Relaxed structures from a DFT study of Si on Hf's site next to a vacancy of Hf in HfSiO4 (I41/amd)

They can include metastable forms and reference structures, such as a clean host or a free molecule. Learned potentials proposed many of the starting structures, and made any amorphous part.

A periodic cell (Hf28O120Si31, charge -2), relaxed in DD-r2SCAN (26.9% exact exchange):
179
Lattice="9.8282 3.2761 8.9057 3.2761 -9.8282 -8.9057 -3.2761 9.8282 -8.9057" pbc="T T T"
O -0.012 1.115 -15.969
O 1.197 -3.321 -14.423
O 1.196 -0.003 -13.755
Si -0.029 3.255 -13.361
Hf 3.264 0 -13.344
O 3.282 -2.072 -12.948
O 3.336 2.034 -12.896
O -0.075 4.476 -12.252
O -0.025 2.062 -12.238
Hf 0.009 0.011 -11.884
Si 3.295 3.268 -11.877
Si 3.272 -3.271 -11.824
O -2.073 6.566 -11.474
O 2.063 -0.004 -11.446
O 4.474 -0.03 -11.448
O 1.933 -3.271 -10.981
O 4.58 -3.269 -10.921
O 2.072 3.301 -10.813
O 4.488 3.296 -10.78
Si 3.26 -6.597 -10.418
Si 3.267 -0.015 -10.361
Hf -0.003 3.263 -10.408
Hf 6.566 3.262 -10.398
O 6.516 -1.21 -10.006
O -0.014 1.193 -9.958
O 6.535 1.2 -9.986
O -0.004 5.34 -9.954
O 3.253 -7.901 -9.572
O 3.13 -5.299 -9.454
O 3.289 1.27 -9.355
O 3.288 5.363 -9.3
O 3.237 -1.107 -9.217
Si 6.552 -0.014 -8.924
Hf 3.275 3.289 -8.916
Si 0.005 6.549 -8.886
Hf 3.286 -9.741 -8.842
O 7.742 3.24 -8.516
O 1.187 3.277 -8.499
O 5.338 3.295 -8.473
O 1.305 -3.651 -8.334
Si 2.279 -4.985 -8.161
O 4.786 -2.929 -7.875
O 7.76 -0.02 -7.862
O 5.42 -6.492 -7.808
O 1.194 0.023 -7.82
O 5.371 0.024 -7.829
O -1.203 6.531 -7.827
O 1.222 6.557 -7.835
Hf 3.295 0.011 -7.506
Si -0.016 3.277 -7.428
Si 6.562 3.29 -7.428
Hf 3.285 6.55 -7.416
Si 6.352 -3.194 -7.28
O 3.865 -2.265 -6.982
O 3.268 2.06 -7.025
O 3.272 4.478 -7
O 9.83 1.986 -6.928
O 3.128 -4.709 -6.845
O -0.005 2.068 -6.361
O 0.003 4.484 -6.362
O 6.586 4.51 -6.372
O -0.004 8.609 -6.359
O 6.495 -4.439 -6.293
O 6.566 2.093 -6.347
O 6.592 -2.023 -6.233
Hf 6.416 -6.556 -5.997
Si 9.824 3.278 -5.952
Si 3.356 -3.456 -5.891
Hf 6.554 0.033 -5.923
Si 3.284 3.259 -5.945
Hf 6.584 6.533 -5.859
Hf -0.007 6.56 -5.899
O 2.105 -0.136 -5.573
O 4.491 6.542 -5.56
O 4.499 0.003 -5.527
O 8.601 -0.012 -5.541
O 2.08 6.559 -5.536
O 4.587 -6.553 -5.268
O 8.469 6.517 -5.311
O 8.622 -3.295 -4.856
O 2.097 -3.189 -4.943
O 4.496 3.249 -4.887
O 2.074 3.259 -4.882
O 8.618 3.291 -4.856
O 2.078 9.804 -4.872
O 4.506 -3.458 -4.789
Si 3.287 -0.043 -4.471
Si 9.803 -0.002 -4.476
Hf 0.003 3.303 -4.461
Si 3.298 6.549 -4.49
Hf 6.58 -3.299 -4.385
Hf 6.567 3.281 -4.444
O 6.634 -5.326 -3.989
O 6.536 -1.207 -3.985
O 0.034 1.201 -4.047
O 6.551 1.213 -4.032
O 6.448 5.335 -3.987
O 0.016 5.357 -4.048
O 6.476 7.774 -3.971
O 9.809 -5.346 -3.395
O 3.336 -1.242 -3.394
O 9.747 -1.222 -3.43
O 3.246 1.181 -3.418
O 9.748 1.212 -3.42
O 3.341 5.328 -3.446
O 3.356 7.767 -3.439
Hf 9.844 -3.282 -3.005
Si 6.542 0.013 -2.951
Hf 3.265 3.257 -2.971
Hf 3.252 9.837 -2.972
Hf 3.287 -3.304 -2.929
Si 6.522 6.551 -2.93
O 11.889 -3.264 -2.619
O 1.199 3.336 -2.577
O 5.354 -3.269 -2.508
O 7.779 -3.279 -2.52
O 5.341 3.25 -2.545
O 7.758 3.28 -2.55
O 5.34 9.867 -2.547
O 1.235 -0.082 -1.95
O 5.339 0.029 -1.88
O 7.75 0.019 -1.889
O 7.735 6.539 -1.873
O 5.336 6.549 -1.833
Hf 9.856 0.008 -1.574
Hf 3.227 6.544 -1.615
Si 6.569 -3.264 -1.46
Hf 3.258 0.001 -1.484
Si 6.552 3.278 -1.482
Si 6.55 9.857 -1.479
O 9.887 -4.482 -1.055
O 3.287 -2.081 -1.06
O 9.792 -2.064 -1.128
O 3.26 2.075 -1.094
O 3.242 4.485 -1.122
O 9.855 2.037 -1.04
O 6.585 -2.054 -0.401
O 6.593 2.071 -0.418
O 6.557 4.498 -0.429
O 6.545 8.616 -0.442
O 6.568 11.041 -0.395
Si 9.793 -3.248 -0.046
Hf 6.566 0.017 0.002
Si 3.268 3.296 -0.006
Si 9.825 3.261 0.008
Hf 6.53 6.554 0.002
O 2.103 -0.027 0.395
O 4.509 -0.003 0.431
O 8.689 -0.007 0.394
O 4.042 6.561 0.367
O 8.582 6.554 0.428
O 11.068 -2.969 0.972
O 4.557 3.276 0.968
O 8.655 -3.304 1.063
O 8.616 3.268 1.075
Si 9.814 -0.064 1.519
Si 3.286 -0.003 1.487
Hf 6.525 3.272 1.487
Hf 6.548 9.846 1.469
O 6.597 -1.205 1.905
O 6.574 1.199 1.894
O 6.481 5.361 1.865
O 6.459 7.745 1.864
O 9.876 1.193 2.502
O 9.765 -1.225 2.627
O 3.292 1.189 2.563
Si 6.516 6.553 2.949
Si 6.562 0.002 2.973
Hf 9.826 3.279 2.962
O 5.322 3.282 3.346
O 7.747 3.286 3.39
O 7.772 0.045 4.037
O 7.75 6.557 3.981
Si 6.508 3.277 4.432
Hf 9.823 0.009 4.471
O 9.827 2.069 4.827
O 6.501 2.067 5.503
Si 9.83 3.262 5.932
O 8.589 3.204 6.941

A periodic cell (Hf28O120Si31, net moment 2 μB), relaxed in r2SCAN:
179
Lattice="9.8719 3.2906 8.956 3.2906 -9.8719 -8.956 -3.2906 9.8719 -8.956" pbc="T T T"
O -0.002 1.221 -15.981
O 1.202 -3.301 -14.517
O 1.22 -0.007 -13.847
Hf 3.301 -0.022 -13.406
Si -0.024 3.244 -13.445
O 3.305 -2.082 -13.016
O 3.369 2.053 -12.982
O -0.011 2.053 -12.311
O -0.049 4.48 -12.347
Si 3.289 -3.29 -11.884
Hf 0.009 0.009 -11.917
Si 3.316 3.281 -11.929
O 2.078 0.002 -11.52
O 4.501 -0.02 -11.516
O -2.074 6.577 -11.548
O 1.939 -3.282 -11.039
O 4.605 -3.286 -10.97
O 2.084 3.311 -10.872
O 4.523 3.324 -10.843
Si 3.282 -6.629 -10.466
Hf 0 3.275 -10.462
Hf 6.594 3.292 -10.452
Si 3.287 -0.01 -10.418
O 6.547 -1.199 -10.072
O -0.011 1.199 -10.016
O 6.593 1.228 -10.03
O -0.005 5.36 -10.025
O 3.329 -7.923 -9.562
O 3.152 -5.313 -9.509
O 3.314 1.285 -9.409
O 3.302 5.382 -9.351
O 3.249 -1.113 -9.27
Si 6.589 -0.004 -8.973
Hf 3.293 3.306 -8.956
Si 0.004 6.571 -8.94
O 1.195 3.293 -8.549
O 5.388 3.307 -8.535
O 7.83 3.317 -8.517
O 1.308 -3.652 -8.39
Si 2.282 -4.994 -8.213
O 4.804 -2.933 -7.955
O 5.355 -6.491 -7.914
O 1.203 0.026 -7.86
O 5.401 0.022 -7.869
O 7.806 -0.021 -7.903
O -1.214 6.566 -7.873
O 1.225 6.584 -7.878
Hf 3.315 0.009 -7.552
Si -0.016 3.291 -7.469
Si 6.598 3.311 -7.46
Hf 3.297 6.581 -7.46
Si 6.37 -3.212 -7.338
O 3.288 2.068 -7.071
O 3.87 -2.256 -7.019
O 9.872 2.057 -7.035
O 3.293 4.5 -7.044
O 3.15 -4.737 -6.89
O 6.467 -4.521 -6.396
O -0.006 2.077 -6.392
O 6.597 2.099 -6.384
O -0.005 4.507 -6.394
O 6.606 4.532 -6.392
O 0.004 8.661 -6.381
O 6.625 -2.061 -6.255
Hf 0.014 0.003 -5.98
Hf 6.584 0.03 -5.961
Si 3.293 3.272 -5.985
Hf 6.533 -6.594 -5.926
Si 3.37 -3.468 -5.932
Si 9.873 3.251 -5.948
Hf -0.002 6.584 -5.935
Hf 6.597 6.566 -5.894
O 2.119 -0.137 -5.604
O 4.53 0.005 -5.555
O 8.646 0.015 -5.585
O 2.085 6.586 -5.569
O 4.509 6.572 -5.591
O 4.604 -6.645 -5.356
O 8.518 6.511 -5.364
O 2.108 -3.206 -4.969
O 8.643 -3.338 -4.889
O 2.078 3.274 -4.909
O 4.508 3.259 -4.909
O 8.647 3.3 -4.896
O 2.083 9.867 -4.899
O 4.532 -3.482 -4.824
Si 3.308 -0.043 -4.496
Si 9.849 0.006 -4.502
Hf -0.005 3.317 -4.486
Hf 6.575 3.293 -4.468
Si 3.308 6.578 -4.514
Hf 6.6 -3.295 -4.405
O 0.045 1.207 -4.07
O 6.58 1.222 -4.06
O 0.01 5.376 -4.068
O 6.644 -5.371 -4.042
O 6.576 -1.214 -4.009
O 6.475 5.35 -4.01
O 6.526 7.799 -4.007
O 9.788 -1.226 -3.457
O 3.354 5.351 -3.456
O 3.367 7.809 -3.459
O 9.877 -5.366 -3.401
O 3.354 -1.25 -3.407
O 3.257 1.185 -3.424
O 9.795 1.232 -3.44
Hf 3.301 -3.324 -2.958
Hf 9.886 -3.292 -3.018
Si 0.013 -0.018 -3.003
Si 6.576 0.018 -2.968
Hf 3.267 3.275 -3.019
Hf 3.278 9.887 -2.989
Si 6.556 6.574 -2.948
O 11.945 -3.308 -2.618
O 1.213 3.346 -2.583
O 5.343 3.26 -2.555
O 7.785 3.293 -2.561
O 5.368 9.893 -2.57
O 5.376 -3.287 -2.531
O 7.808 -3.308 -2.547
O 1.24 -0.093 -1.946
O 5.362 0.028 -1.892
O 7.787 0.033 -1.895
O 7.78 6.56 -1.885
O 5.363 6.584 -1.843
Hf 9.901 0.009 -1.581
Hf 3.245 6.605 -1.627
Si 6.597 -3.281 -1.469
Hf 3.292 -0.025 -1.501
Si 6.567 3.291 -1.491
Si 6.586 9.875 -1.499
O 9.932 -4.5 -1.059
O 3.292 -2.088 -1.067
O 9.826 -2.069 -1.14
O 9.902 2.05 -1.05
O 3.27 2.068 -1.076
O 3.26 4.52 -1.104
O 6.612 -2.061 -0.406
O 6.583 2.085 -0.405
O 6.553 4.511 -0.419
O 6.581 8.647 -0.433
O 6.599 11.078 -0.415
Si 9.832 -3.257 -0.044
Hf 0.019 0.028 -0.03
Hf 6.599 0.013 0.003
Si 3.333 3.306 -0.043
Si 9.873 3.276 0.012
Hf 6.563 6.581 0.003
O 2.078 0.002 0.425
O 4.514 -0.008 0.421
O 8.719 0.003 0.395
O 4.066 6.604 0.362
O 8.62 6.578 0.425
O 11.122 -2.984 0.975
O 8.691 -3.317 1.077
O 4.509 3.299 1.055
O 8.649 3.283 1.078
Si 9.853 -0.057 1.526
Si 3.299 -0.001 1.497
Hf 6.578 3.288 1.498
Hf 6.58 9.875 1.476
O 6.619 -1.208 1.91
O 6.59 1.214 1.904
O 6.507 5.378 1.875
O 6.49 7.782 1.881
O 9.918 1.204 2.521
O 9.81 -1.23 2.64
O 3.279 1.231 2.552
Si 6.592 0.005 2.987
Si 6.541 6.577 2.97
O 5.366 3.297 3.388
O 7.796 3.304 3.399
O 7.778 6.588 4.017
O 7.807 0.046 4.06
Hf 9.869 0.003 4.487
Si 6.574 3.295 4.471
O 9.869 2.071 4.856
O 6.562 2.082 5.55
O 8.657 3.237 7.013

A periodic cell (Hf28O120Si31, charge -1, net moment 1 μB), relaxed in r2SCAN:
179
Lattice="9.8719 3.2906 8.956 3.2906 -9.8719 -8.956 -3.2906 9.8719 -8.956" pbc="T T T"
O -0.013 1.203 -16.008
O 1.199 -3.305 -14.516
O 1.216 0.002 -13.842
Hf 3.3 -0.009 -13.415
Si -0.042 3.253 -13.43
O 3.299 -2.08 -13.02
O 3.347 2.044 -12.979
O -0.027 2.06 -12.301
O -0.052 4.489 -12.334
Si 3.286 -3.286 -11.887
Hf 0.01 0.009 -11.926
Si 3.304 3.279 -11.941
O 2.073 -0.002 -11.515
O 4.499 -0.022 -11.514
O -2.077 6.582 -11.544
O 1.939 -3.283 -11.037
O 4.6 -3.282 -10.972
O 2.078 3.307 -10.868
O 4.513 3.321 -10.849
Si 3.273 -6.631 -10.47
Hf -0.001 3.278 -10.456
Hf 6.591 3.286 -10.459
Si 3.284 -0.012 -10.418
O 6.546 -1.209 -10.066
O -0.012 1.2 -10.013
O 6.583 1.221 -10.035
O -0.006 5.363 -10.019
O 3.28 -7.938 -9.598
O 3.153 -5.321 -9.504
O 3.31 1.282 -9.407
O 3.301 5.382 -9.351
O 3.25 -1.113 -9.268
Si 6.585 -0.009 -8.974
Hf 3.292 3.304 -8.96
Si 0.003 6.578 -8.939
O 1.194 3.293 -8.546
O 5.383 3.308 -8.535
O 7.82 3.302 -8.53
O 1.315 -3.66 -8.384
Si 2.29 -5.004 -8.206
O 4.809 -2.944 -7.947
O 1.202 0.024 -7.86
O 5.397 0.027 -7.869
O 7.803 -0.015 -7.905
O -1.215 6.564 -7.872
O 1.226 6.584 -7.878
O 5.42 -6.576 -7.843
Hf 3.312 0.011 -7.55
Si -0.017 3.291 -7.467
Si 6.598 3.312 -7.464
Hf 3.296 6.578 -7.459
Si 6.379 -3.209 -7.327
O 3.287 2.069 -7.069
O 3.871 -2.259 -7.018
O 9.868 2.053 -7.017
O 3.293 4.499 -7.041
O 3.149 -4.739 -6.88
O -0.006 2.075 -6.392
O 6.598 2.103 -6.383
O -0.003 4.507 -6.393
O 6.608 4.535 -6.398
O -0.002 8.643 -6.392
O 6.509 -4.475 -6.341
O 6.625 -2.036 -6.266
Hf 6.488 -6.594 -6.021
Hf 0.002 0.002 -5.98
Hf 6.581 0.034 -5.958
Si 3.296 3.273 -5.978
Si 9.874 3.28 -5.958
Si 3.369 -3.468 -5.928
Hf -0.004 6.586 -5.933
Hf 6.595 6.565 -5.893
O 2.113 -0.136 -5.606
O 4.524 0.007 -5.556
O 8.643 0.014 -5.583
O 2.085 6.585 -5.567
O 4.507 6.57 -5.591
O 4.584 -6.649 -5.341
O 8.504 6.533 -5.348
O 2.104 -3.205 -4.968
O 8.653 -3.322 -4.884
O 2.078 3.274 -4.906
O 4.514 3.261 -4.908
O 8.652 3.307 -4.889
O 2.091 9.847 -4.894
O 4.527 -3.473 -4.817
Si 3.303 -0.041 -4.496
Si 9.846 0.007 -4.502
Hf 0 3.318 -4.484
Hf 6.582 3.294 -4.466
Si 3.308 6.576 -4.511
Hf 6.605 -3.309 -4.413
O 0.034 1.206 -4.07
O 6.581 1.222 -4.058
O 0.01 5.378 -4.069
O 6.621 -5.365 -4.035
O 6.573 -1.215 -4.011
O 6.475 5.354 -4.009
O 6.51 7.805 -4
O 9.789 -1.225 -3.455
O 3.354 5.349 -3.456
O 3.369 7.803 -3.454
O 9.864 -5.369 -3.407
O 3.349 -1.247 -3.408
O 3.255 1.187 -3.428
O 9.795 1.23 -3.438
Hf 3.303 -3.315 -2.951
Hf 9.886 -3.294 -3.022
Si 6.575 0.014 -2.969
Hf 3.273 3.274 -2.986
Hf 3.274 9.879 -2.987
Si 6.551 6.577 -2.945
O 11.939 -3.288 -2.627
O 1.204 3.342 -2.588
O 5.357 3.264 -2.559
O 7.791 3.292 -2.562
O 5.365 9.901 -2.566
O 5.374 -3.283 -2.527
O 7.811 -3.309 -2.544
O 1.235 -0.089 -1.948
O 5.363 0.028 -1.892
O 7.788 0.026 -1.898
O 7.776 6.57 -1.885
O 5.359 6.58 -1.839
Hf 9.901 0.007 -1.581
Hf 3.24 6.576 -1.619
Si 6.597 -3.281 -1.47
Hf 3.287 0 -1.496
Si 6.575 3.292 -1.489
Si 6.583 9.884 -1.495
O 9.932 -4.503 -1.062
O 3.293 -2.084 -1.066
O 9.828 -2.071 -1.139
O 3.278 2.078 -1.095
O 3.241 4.506 -1.114
O 9.901 2.047 -1.048
O 6.616 -2.063 -0.405
O 6.605 2.08 -0.412
O 6.577 4.517 -0.425
O 6.575 8.651 -0.434
O 6.601 11.084 -0.408
Si 9.834 -3.26 -0.046
Hf 6.599 0.015 0.002
Hf 0.025 0.052 -0.013
Si 3.272 3.304 -0.001
Si 9.87 3.275 0.013
Hf 6.559 6.581 0.004
O 2.093 -0.006 0.416
O 4.523 -0.008 0.423
O 8.725 -0.003 0.394
O 4.068 6.592 0.367
O 8.62 6.582 0.427
O 11.12 -2.987 0.979
O 4.554 3.303 1.007
O 8.69 -3.32 1.074
O 8.65 3.281 1.083
Si 9.857 -0.062 1.526
Si 3.305 -0.005 1.499
Hf 6.559 3.288 1.496
Hf 6.577 9.886 1.477
O 6.624 -1.212 1.912
O 6.595 1.208 1.904
O 6.511 5.384 1.874
O 6.489 7.787 1.879
O 9.919 1.201 2.519
O 9.807 -1.232 2.642
O 3.323 1.193 2.585
Si 6.595 0.001 2.989
Si 6.545 6.582 2.968
O 5.348 3.299 3.373
O 7.786 3.3 3.404
O 7.784 6.589 4.011
O 7.81 0.045 4.061
Hf 9.868 0.005 4.491
Si 6.549 3.291 4.462
O 9.871 2.071 4.853
O 6.54 2.077 5.542
Si 9.876 3.271 5.956
O 8.641 3.214 7

A periodic cell (Hf28O120Si31, charge -2), relaxed in r2SCAN:
179
Lattice="9.8719 3.2906 8.956 3.2906 -9.8719 -8.956 -3.2906 9.8719 -8.956" pbc="T T T"
O -0.01 1.126 -16.061
O 1.205 -3.336 -14.506
O 1.203 -0.001 -13.832
Hf 3.279 0 -13.419
Si -0.029 3.268 -13.437
O 3.297 -2.079 -13.022
O 3.351 2.04 -12.969
O -0.024 2.069 -12.306
O -0.075 4.496 -12.321
Hf 0.009 0.011 -11.952
Si 3.287 -3.284 -11.889
Si 3.31 3.283 -11.944
O 2.07 -0.006 -11.512
O 4.495 -0.032 -11.514
O -2.081 6.596 -11.54
O 1.942 -3.283 -11.037
O 4.601 -3.282 -10.975
O 2.079 3.315 -10.873
O 4.511 3.312 -10.839
Si 3.274 -6.625 -10.476
Hf -0.001 3.277 -10.466
Hf 6.595 3.277 -10.457
Si 3.281 -0.015 -10.419
O 6.544 -1.217 -10.065
O -0.013 1.201 -10.017
O 6.564 1.208 -10.045
O -0.005 5.361 -10.013
O 3.271 -7.936 -9.619
O 3.152 -5.316 -9.507
O 3.303 1.279 -9.407
O 3.302 5.385 -9.351
O 3.25 -1.116 -9.267
Si 6.581 -0.014 -8.975
Hf 3.291 3.304 -8.966
Hf 3.3 -9.782 -8.89
Si 0.006 6.578 -8.937
O 7.779 3.255 -8.566
O 1.194 3.292 -8.549
O 5.36 3.31 -8.522
O 1.316 -3.661 -8.381
Si 2.292 -5.006 -8.206
O 4.808 -2.947 -7.942
O 1.2 0.022 -7.863
O 5.392 0.026 -7.872
O 7.797 -0.019 -7.905
O -1.21 6.559 -7.869
O 1.23 6.586 -7.877
O 5.439 -6.522 -7.849
Hf 3.309 0.012 -7.55
Si -0.015 3.292 -7.469
Si 6.592 3.305 -7.47
Hf 3.3 6.579 -7.458
Si 6.38 -3.208 -7.324
O 3.282 2.068 -7.068
O 3.87 -2.261 -7.014
O 9.874 1.992 -6.968
O 3.286 4.501 -7.04
O 3.149 -4.738 -6.881
O -0.004 2.075 -6.395
O 6.596 2.101 -6.382
O 0.003 4.506 -6.394
O 6.616 4.533 -6.406
O -0.005 8.645 -6.392
O 6.525 -4.461 -6.328
O 6.621 -2.03 -6.269
Hf 6.443 -6.586 -6.033
Hf 6.583 0.033 -5.957
Si 3.298 3.273 -5.979
Si 9.868 3.294 -5.987
Si 3.369 -3.471 -5.924
Hf -0.007 6.589 -5.932
Hf 6.615 6.562 -5.89
O 2.112 -0.137 -5.607
O 4.522 0.007 -5.559
O 8.637 -0.013 -5.575
O 2.087 6.588 -5.568
O 4.513 6.57 -5.593
O 4.608 -6.588 -5.303
O 8.507 6.542 -5.346
O 2.102 -3.206 -4.968
O 8.658 -3.309 -4.882
O 2.081 3.273 -4.907
O 4.518 3.263 -4.912
O 8.655 3.309 -4.883
O 2.085 9.847 -4.897
O 4.527 -3.476 -4.814
Si 3.302 -0.043 -4.497
Si 9.846 -0.003 -4.503
Hf 0.003 3.317 -4.486
Hf 6.596 3.295 -4.469
Si 3.313 6.577 -4.515
Hf 6.608 -3.315 -4.411
O 0.034 1.209 -4.072
O 6.581 1.221 -4.057
O 0.017 5.379 -4.07
O 6.663 -5.348 -4.014
O 6.564 -1.216 -4.01
O 6.476 5.356 -4.01
O 6.506 7.81 -3.994
O 3.356 5.35 -3.462
O 3.371 7.803 -3.456
O 9.852 -5.367 -3.413
O 3.35 -1.25 -3.412
O 9.792 -1.23 -3.448
O 3.259 1.188 -3.435
O 9.791 1.22 -3.439
Hf 9.887 -3.297 -3.022
Si 6.57 0.013 -2.968
Hf 3.279 3.271 -2.987
Hf 3.265 9.881 -2.988
Hf 3.301 -3.319 -2.946
Si 6.552 6.579 -2.946
O 11.94 -3.278 -2.634
O 5.362 3.263 -2.561
O 7.794 3.295 -2.566
O 1.206 3.351 -2.592
O 5.361 9.912 -2.563
O 5.375 -3.284 -2.524
O 7.815 -3.293 -2.538
O 1.242 -0.082 -1.96
O 5.36 0.03 -1.889
O 7.787 0.019 -1.899
O 7.774 6.568 -1.882
O 5.359 6.578 -1.841
Hf 9.9 0.008 -1.584
Hf 3.241 6.573 -1.623
Si 6.598 -3.278 -1.469
Hf 3.272 0.001 -1.493
Si 6.581 3.293 -1.491
Si 6.579 9.901 -1.487
O 9.931 -4.504 -1.063
O 3.302 -2.089 -1.068
O 9.836 -2.071 -1.137
O 3.272 2.081 -1.101
O 3.253 4.507 -1.129
O 9.899 2.044 -1.049
O 6.614 -2.061 -0.401
O 6.623 2.077 -0.419
O 6.586 4.52 -0.43
O 6.574 8.652 -0.443
O 6.597 11.093 -0.395
Si 9.836 -3.262 -0.046
Hf 6.596 0.017 0.002
Si 3.281 3.311 -0.004
Si 9.868 3.275 0.007
Hf 6.562 6.583 0.002
O 2.11 -0.027 0.396
O 4.532 -0.003 0.432
O 8.726 -0.007 0.394
O 4.063 6.587 0.365
O 8.62 6.584 0.428
O 11.122 -2.988 0.978
O 4.58 3.29 0.974
O 8.691 -3.319 1.07
O 8.651 3.283 1.083
Si 9.857 -0.064 1.528
Si 3.301 -0.004 1.496
Hf 6.552 3.286 1.495
Hf 6.577 9.89 1.477
O 6.626 -1.213 1.914
O 6.603 1.206 1.903
O 6.51 5.382 1.873
O 6.488 7.782 1.873
O 9.917 1.201 2.519
O 9.807 -1.232 2.645
O 3.306 1.196 2.58
Si 6.591 0.001 2.99
Hf 9.868 3.293 2.978
Si 6.546 6.582 2.965
O 5.342 3.296 3.362
O 7.783 3.301 3.408
O 7.787 6.586 4.006
O 7.807 0.045 4.062
Hf 9.865 0.009 4.497
Si 6.536 3.291 4.457
O 9.87 2.076 4.852
O 6.529 2.074 5.536
Si 9.874 3.277 5.965
O 8.624 3.22 6.982
